r²SCAN+rVV10 run on orthorhombic GeSe(100) on rhombohedral ZrCl2(0001) finished: work of separation = 0.302 J/m², shortest distance across = 3.47 Å, interface dipole = 0.176 eV